DFT-r2SCAN predicts that boron arsenide (BAs) in F-43m, cubic (fully relaxed (111)[-1-12] shear deformation) (remark: this method missed its lab check) has a theoretical shear strength at the first true-stress peak of 30.1 GPa and a theoretical strength as a fraction of the shear modulus (τ_th/μ) of 0.245.

vdW-DF2 predicts that ZnEt2 adsorbed on TiN(111), with a full layer of O in the places of the next N, and H on one O in three (undissociated, 0.62 molecules/nm²) (remark: not checked against measurements; an idealized termination) has an adsorption energy (negative if bound) of -0.56 eV.

DFT-r2SCAN gives an O atom (bonded to 1 In, 2 Ga and 1 Zn; to 1 In, 1 Ga and 1 Zn without the defect; 2.67 Å from the defect) at an O vacancy holding one H (charge +1; as H on metal; the missing O was bonded to 1 In and 2 Zn; nearest metals Zn at 1.8 Å, In at 2.2 Å, Zn at 2.3 Å, In at 2.8 Å and Ga at 3.1 Å) in amorphous InGaZnO4 quenched at 270 K/ps (remark: such values missed their lab check; a learned potential made the glass; includes a lasting rearrangement of the glass) a ¹⁷O quadrupole coupling C_Q (eQV_zz/h) of -3.81 MHz and an electric field gradient asymmetry parameter of 0.70.

LAK on r2SCAN geometries gives an In atom (bonded to 6 O; 3.39 Å from the defect) at an O vacancy holding one H (charge -1; as H on metal; the missing O was bonded to 3 In; nearest metals In at 1.4 Å, In at 1.9 Å, In at 2.3 Å, In at 3.1 Å and In at 3.8 Å) in a-In2O3 (remark: such values missed their lab check, which had only other elements; a learned potential made the glass; metals trap two of the electrons, and in HSE06 such forms are almost never as stable as charge +1) a C_Q(¹¹⁵In) of 271 MHz.

r2SCAN + T-matrix and Boltzmann transport gives a Cd_C center in cubic diamond (carbon) (defect density 1e20 cm-3, +1 charge state, 3 unpaired spins, electron-phonon scattering not included) (remark: this method missed its lab check on dopants that give free carriers; leaves out scattering by the defect's spin or reorientation) a reduction in lattice thermal conductivity at room temperature of 79 % and an increase in thermal resistivity at room temperature of 1.6 m K/kW.

DFT-r2SCAN predicts that an O atom (neighbours Ga at 1.90 Å (which has 3 O), In at 2.07 Å (5 O), In at 2.33 Å (6 O), In at 2.40 Å (5 O); 2.42 Å from the defect) at an O vacancy (charge 0; the missing O was bonded to 2 In and 1 Ga; nearest metals Ga at 1.6 Å, In at 1.8 Å, In at 1.9 Å, In at 3.1 Å and Ga at 3.3 Å) in amorphous In-Ga-Zn-O (In:Ga:Zn = 4:2:3) (remark: such values missed their lab check; a learned potential made the glass) has a ¹⁷O quadrupole coupling C_Q (eQV_zz/h) of 3.86 MHz and an electric field gradient asymmetry parameter of 0.83.

rev-vdW-DF2//r2SCAN+rVV10 predicts that the reaction O-H* + SiMe(OMe)3 → O-SiMe(OMe)2* + MeOH (first ligand exchange) on hydroxylated (101) surface of α-cristobalite SiO2, 4.9 OH nm⁻², all single silanols (in-plane supercell area 1.63 nm²) (remark: not checked against measurements) has an adsorption energy prior to reaction, negative for binding of -0.97 eV, an energy of the separated products relative to the separated reactants of -0.64 eV, a ΔE_rxn from the separated reactants to the separated products, at the most favourable site found of -0.76 eV, a product-complex energy relative to the separated reactants (products adsorbed, not yet desorbed) of -0.95 eV and a desorption energy E_des (gaseous product) of 0.31 eV.

DFT-PBEsol gives Pbcn HfO2 with Si on 3.12% of the cation sublattice and 1.56% of the O sublattice vacant, uncompensated (cell and ions relaxed to zero stress, single Hf31SiO63 SQS cell) (remark: not checked against measurements) a relative energy with respect to the ferroelectric Pca2_1 phase of 69.6 meV per formula unit.